According to DFT (r2SCAN), Pd on Ta's site in Ta (space group P42/mnm) (the lowest of the inequivalent sites) (remark: not checked against measurements) has a Pd defect formation energy (reference: elemental bulk Pd) of -0.82 eV.
According to r²SCAN ΔSCF on r²SCAN+rVV10 geometries, a C atom (bonded to 3 H and N; one of 4 alike) of intact adsorbed Hf(NEtMe)4 on bare W(110) (coverage 0.67 per nm²) (remark: its lab check passed, but had no case like this) has a C 1s BE (vs. EF, one-point calibration to experiment) of 285.46 eV.
At the rev-vdW-DF2 level, substitutional Ti at a top-layer Co site of the Co/Si-terminated CoSi2(110) surface shows a perpendicular height of titanium measured from the outermost atoms of the clean surface of 0.70 Å, a Ti displacement from the ideal lattice site of 0.70 Å, a shortest Ti–Si distance of 2.56 Å, a net Bader charge of Ti of 1.06 e and a largest host-lattice atomic displacement u_max of 0.22 Å.
According to ωB97M-V/SMD//B3LYP-D4, the aqueous cleavage of the Si-Br bond of Si(SiH3)3-Br (a cluster model of silicon after a halogen's etch) by acid hydrolysis with H3O⁺ (6 further explicit waters, etchant at 1 mol/L, associative path) (remark: this method missed its lab check; probably too high, as the hydronium must stay beside the bond) has an activation free energy at 25 °C (largest rise from the reactants or any earlier minimum) of 36.7 kJ/mol, a log10 k (Eyring, per bond, k in s⁻¹, 25 °C, 1 M etchant) of 6.4 and a log10 of the dilute-limit bimolecular TST rate constant per bond in M⁻¹ s⁻¹ at 25 °C of 6.4.
According to hybrid DFT (HSE06), a nearest-neighbor V(N)–S(N) pair in AlN (charge -1, spin 1/2, about C1 symmetry, nucleus: Al with 3 N at 1.93 to 1.95 Å, 2.91 Å from the atom with the most spin) has an aluminum-27 nuclear quadrupole coupling eQV_zz/h of -5.56 MHz, an asymmetry parameter η of 0.64, an atomic spin population (Voronoi partitioning) of 0.147 electrons, a s-orbital spin population in the atom's PAW sphere of 0.021 electrons, a spin-up minus spin-down p occupation in the atom's PAW sphere of 0.028 electrons and a d-orbital spin population in the atom's PAW sphere of 0.006 electrons.
According to rev-vdW-DF2, the band of the Al-C stretch of CH3 bonded to Al and Ru (mixed with the Al-O stretch of O bonded to Al and three Ru; the higher in wavenumber of 2 such; one mode per cell) at the reacting site after the step AlMe3 → AlMe2* + Me* on Ru(0001), with a quarter layer of O in hcp hollows (2×2) (1.0 nm² cell) (remark: not checked against measurements; the product may have lower forms) has an integrated IR absorption intensity per cell, polarised along the surface normal of 3.7 km/mol.
At the optB86b-vdW level, parallel two-layer GaS with the top layer sliding from BccB to CaaC over an AbbA bottom layer (-4% equibiaxial strain, bottom-up stacking notation, uppercase anions) (remark: not checked against measurements; this method probably binds layers somewhat too strongly) shows an interlayer binding energy Eb of 19.81 meV/Å^2, an interlayer slip barrier of 10.83 meV per unit cell and an activation energy per unit area for layer sliding of 1.051 meV/Å^2.
According to DFT (r2SCAN), a Cd(i) center in TiB2 (space group P6/mmm) (remark: not checked against measurements; may not be converged with the cell's size; it pushes an atom of B off its site) has a Cd defect formation energy (reference: elemental bulk Cd) of 13.22 eV.
According to r²SCAN+rVV10, the reaction O-H* + GeH4 → O-GeH3* + H2 (first ligand exchange) on hydroxylated Al2O3(0001) of the α phase, with 15.3 bridging OH groups per nm² (1.37 nm² supercell) (remark: this method missed its lab check on barriers) has a ΔE‡ relative to the adsorbed reactants of 2.05 eV, a ΔE‡ relative to separated reactants of 1.77 eV, a reverse activation barrier Ea,r with respect to the adsorbed products of 1.83 eV and an effective barrier with desorption included (largest climb from any state to a later one along the reaction path) of 2.05 eV.
According to HSE06 on r²SCAN geometries, an In atom (bonded to 5 O; to 6 O without the defect; 3.19 Å from the defect) at an O vacancy holding two H (charge +2; as one H on metal and a hydroxyl; the missing O was bonded to 4 In; nearest metals In at 2.1 Å, In at 2.3 Å, In at 2.3 Å, In at 2.6 Å and Ga at 3.5 Å) in amorphous indium gallium zinc oxide with an atomic ratio of In:Ga:Zn = 3:1:2 (remark: such values missed their lab check, which had only other elements; a learned potential made the glass) has an indium-115 quadrupolar coupling C_Q of 74 MHz.
According to DFT (r2SCAN), O on As's site at the B core of the 90° Shockley partial in BAs (space group F-43m) (Burgers vector 1/6⟨112⟩, line along ⟨110⟩, glide plane (111), core structure: glide set, with the double-period reconstruction, one defect per 13.5 Å of line) (remark: this method missed its lab check in Si; includes the potential of a charged line, which depends on the cell) has a binding energy to the dislocation in charge state +1 (positive = attractive) of 2.51 eV.
At the rev-vdW-DF2 level, Co(CO)3(NO)_ad on the CoSi(100) facet terminated by both Co and Si and already bearing H adatoms at an areal density of 12.8 nm⁻² (surface cell area 1.17 nm²) (remark: this method missed its lab check on clean surfaces; the layer rearranges into a higher form than its reference, and a lower one may exist; an adsorbed state may be short-lived; it may split as it lands) shows an energy of adsorption (negative = exothermic) of -0.69 eV.